Task: estimate the HSE06 hybrid DFT result for LaHfNbO6 (space group P312).
Answer: volume 14 Å³/atom

Task: estimate the DFT (PBEsol) result for V4AuAlSi2 (space group P-6m2).
Answer: K0 138 GPa

Q: What does DFT (PBEsol) give for EuSrTi2O6 (space group I-42m) (at p = 4 GPa)?
A: The electronic density of states near the Fermi level (within about 0.2 eV) is 1.039 states/eV per atom, the near-EF spin polarization is 86.67 % and the largest on-site spin moment is 6.424 Bohr magnetons.

Q: What does HSE06 hybrid DFT give for Al5Sb3Se3 (space group Pmm2) (+1.6% uniaxial deformation along [010])?
A: The CBM effective mass is 0.23 m0.

Q: What does DFT (PBEsol) give for Ir2Pt (space group P-3m1)?
A: The electronic density of states near the Fermi level (within about 0.2 eV) is 1.145 states/eV per atom, the mean Fermi velocity ⟨vF⟩ is 4.846 10⁵ m/s, the VRH shear modulus G is 170.8 GPa, the Young's modulus (Voigt–Reuss–Hill average) is 440.9 GPa, the C11 is 602.9 GPa and the C12 is 244.9 GPa.

Q: What does LAK give for Cs3NbO4 (space group Imm2)?
A: The volume is 26 Å³/atom.

Task: estimate the SOGGA result for As5P3 (space group P1) (P1 chemical order, 42% hetero-pairs) (remark: doubtful: it includes the strain energy of another functional's geometry).
Answer: energy relative to the P1 ordering with 75% unlike pairs -12.74 meV atom⁻¹

Task: estimate the rVV10 result for C5H12O4 (space group I-4) (at p = 4 GPa).
Answer: CBM effective mass 0.81 m0

Task: estimate the vdW-DF-cx result for Cd3Y4Fe2 (space group P2/m) (no spin).
Answer: electronic density of states near the Fermi level (within about 0.4 eV) 0.995 states/eV per atom

Q: What does r²SCAN-L give for C6H9N3S2 (space group P21) (+1.2% biaxial strain in the (001) plane)?
A: The CBM effective mass is 2.78 m0.

Q: What does HSE06 hybrid DFT give for TiWAl10 (space group P312) ((0001) biaxial strain, ε∥ = +1.5%, ε⊥ = 0)?
A: The electronic density of states near the Fermi level (within about 0.4 eV) is 0.282 states/eV per atom and the near-EF spin polarization is -36.11 %.

Task: estimate the PET-MAD-S 1.6 (machine-learned potential) result for LaRhAl4Si2 (space group P4/mmm).
Answer: ΔHf -0.7 eV per atom

Q: What does DFT-LDA give for Fe7Pt (space group Pmmm)?
A: The total magnetic moment per atom is 2.3 μB/atom.

Q: What does DFT (PBEsol) give for TaCr5 (space group Cmmm)?
A: The volume is 12 Å³/atom.

Q: What does HSE06 hybrid DFT give for Heusler Co2FeIn (space group Fm-3m)?
A: The electronic density of states near the Fermi level (within about 0.2 eV) is 0.475 states/eV per atom, the near-EF spin polarization is -53.09 %, the VRH shear modulus G is 68.81 GPa, the Young's modulus (Voigt–Reuss–Hill average) is 170.8 GPa, the C11 is 170.9 GPa and the C12 is 79.19 GPa.

Q: What does DFT (PBEsol) give for ZnHg2SSe2 (space group P3m1) (at p = 3 GPa)?
A: The volume is 20 Å³/atom.

Q: What does rev-vdW-DF2 give for WPtS4 (space group P-3m1)?
A: The electronic density of states near the Fermi level (within about 0.2 eV) is 0.194 states/eV per atom.

Q: What does PBEsol+D3 give for SrAg2S2 (space group I4/mmm)?
A: The K0 is 79 GPa.

Q: What does HSE06 hybrid DFT give for TaCo (space group P2_1/m)?
A: The ΔHf is 0.0 eV per atom.

Task: estimate the SevenNet-l3i5 (machine-learned potential) result for BaCu2O2 (space group I4_1/amd) (+2% uniaxial deformation along [001]).
Answer: strain-induced change in total energy 1.865 meV atom⁻¹ and σ (uniaxial, tension positive) 1.744 GPa

Task: estimate the r²SCAN+rVV10 result for MoS3 (space group Pnma) (ε_biax = +1.2% in the (001) plane).
Answer: volume 25 Å³/atom

Q: What does DFT (PBEsol) give for Ti3VS6 (space group R-3)?
A: The electronic density of states near the Fermi level (within about 0.2 eV) is 0.578 states/eV per atom, the near-EF spin polarization is 16.28 % and the largest on-site spin moment is 1.487 Bohr magnetons.

Task: estimate the DFT (PBEsol) result for Pb2HgSTe2 (space group I4/mmm).
Answer: ΔHf -0.2 eV per atom

Task: estimate the PET-OMat-S (machine-learned potential) result for TiCo5Ge4 (space group P4/mmm).
Answer: ΔHf -0.1 eV per atom

Q: What does WC give for AgZn2GaO4 (space group Fmm2)?
A: The electronic density of states near the Fermi level (within about 0.4 eV) is 0.290 states/eV per atom.

Task: estimate the SOGGA11 result for Cd6S2SeTe3 (space group P3m1) (-2.4% biaxial strain in the (10-10) plane).
Answer: volume 33 Å³/atom

Q: What does HSE06 hybrid DFT give for BaHfAsPO8 (space group Cm) (ε_biax = +2.4% in the (100) plane) (remark: doubtful: two programs disagree under PBEsol)?
A: The strain-induced change in total energy is 7.372 meV atom⁻¹.

Q: What does DFT (PBEsol) give for Fe5Si (space group P-3m1) ((0001) biaxial strain, ε∥ = +1%, ε⊥ = 0)?
A: The mean nearest-neighbor separation is 2.404 Å, the d_min(Fe–first shell) is 2.404 Å and the maximum first-shell Fe–neighbour separation r_max is 2.428 Å.

Task: estimate the PET-OMat-S (machine-learned potential) result for Pd3Au2Al (space group Cmmm) (-2% biaxial strain in the (001) plane).
Answer: volume 16 Å³/atom

Q: What does DFT (PBEsol) give for Fe3Pt2Pd (space group P4/mmm) (moments aligned ↑↑↓)?
A: The mean nearest-neighbor separation is 2.652 Å.

Q: What does r2SCAN meta-GGA give for Pt4CoAl5 (space group P4/mmm) (lattice fixed to that of Rh4CoAl5)?
A: The total magnetic moment per atom is 0.1 μB/atom.

Q: What does r2SCAN meta-GGA give for YAg3Sb2 (space group P-3m1)?
A: The volume is 23 Å³/atom.